Computed values

compound & system & theory & remark & ¹⁷O quadrupole coupling C_Q (eQV_zz/h) [MHz] \\
\hline
melt-quenched amorphous InGaZnO$_{4}$ (quench rate 270 K/ps) & O atom (bonded to 4 Zn; 3.07 Å from the defect) at interstitial H (charge -1; as H on metal; nearest metals Zn at 1.6 Å, Zn at 2.0 Å, In at 2.7 Å, Ga at 2.8 Å and Zn at 3.1 Å) & HSE06 on r2SCAN geometries & such values missed their lab check; a learned potential made the glass; usually not the lowest form at this charge; includes a lasting rearrangement of the glass & -2.75 \\